DFT results

r2SCAN predicts that the (110) surface of YNb2Ru3 (P4/mmm) (4.4 Å film) has a ⟨d<sub>NN</sub>⟩ of 2.580 Å, a slab thickness d between the centres of the outermost atoms of 2.620 Å and a smallest interatomic separation of 2.450 Å.
r2SCAN gives Ta<sub>8</sub>Mo(100) (I4/mmm) (14.7 Å thick film) a ⟨d<sub>NN</sub>⟩ of 2.763 Å, a slab thickness d between the centres of the outermost atoms of 12.83 Å and a smallest interatomic separation of 2.666 Å.
r2SCAN predicts that Zr<sub>4</sub>NbN<sub>4</sub>(100) (I4/m) (3.5 Å thick film) has a ⟨d<sub>NN</sub>⟩ of 2.118 Å, a slab thickness d between the centres of the outermost atoms of 2.921 Å and a smallest interatomic separation of 2.095 Å.
r2SCAN predicts that Co<sub>4</sub>PdAl<sub>5</sub>(101) (P4/mmm) (11.0 Å thick film) has a ⟨d<sub>NN</sub>⟩ of 2.455 Å, a slab thickness d between the centres of the outermost atoms of 10.62 Å and a smallest interatomic separation of 2.377 Å.
r2SCAN predicts that the (100) surface of CaPt2GeSi (P4/nmm) (12.7 Å film) has a ⟨d<sub>NN</sub>⟩ of 2.538 Å, a slab thickness d between the centres of the outermost atoms of 11.13 Å and a smallest interatomic separation of 2.341 Å.
HSE06 gives CdHg<sub>2</sub>S<sub>3</sub>(100) (I-4m2) (4.1 Å thick film) a ⟨d<sub>NN</sub>⟩ of 2.464 Å, a slab thickness d between the centres of the outermost atoms of 2.569 Å and a smallest interatomic separation of 2.461 Å.
r2SCAN+D3(BJ) predicts that a sheet of TaPtSe2Te2 (Pm) (1 layer) has a ⟨d<sub>NN</sub>⟩ of 2.588 Å, a distance between the outermost atomic planes of 3.655 Å, a unit-cell parameter a of 3.670 Å and a b lattice parameter of 6.211 Å.
r2SCAN gives Ga<sub>3</sub>Al<sub>2</sub>N<sub>2</sub>Sb<sub>3</sub>(010) (Cm) (7.7 Å thick film) a ⟨d<sub>NN</sub>⟩ of 2.186 Å, a slab thickness d between the centres of the outermost atoms of 7.262 Å and a smallest interatomic separation of 1.835 Å.
r2SCAN gives Hf<sub>2</sub>TaGe<sub>6</sub>(001) (C222) (13.8 Å thick film) a ⟨d<sub>NN</sub>⟩ of 2.700 Å, a slab thickness d between the centres of the outermost atoms of 11.60 Å and a smallest interatomic separation of 2.680 Å.
r2SCAN gives Ag<sub>2</sub>Al(010) (P2<sub>1</sub>/m) (6.0 Å thick film) a ⟨d<sub>NN</sub>⟩ of 2.638 Å, a slab thickness d between the centres of the outermost atoms of 4.478 Å and a smallest interatomic separation of 2.622 Å.
r2SCAN gives Cu<sub>4</sub>GaTe<sub>5</sub>(11-20) (R3m) (8.3 Å thick film) a ⟨d<sub>NN</sub>⟩ of 2.515 Å, a slab thickness d between the centres of the outermost atoms of 7.289 Å and a smallest interatomic separation of 2.472 Å.
PBEsol gives Ti<sub>2</sub>Au<sub>3</sub>(100) (P4/nmm) (6.7 Å thick film) a ⟨d<sub>NN</sub>⟩ of 2.664 Å, a slab thickness d between the centres of the outermost atoms of 5.053 Å and a smallest interatomic separation of 2.624 Å.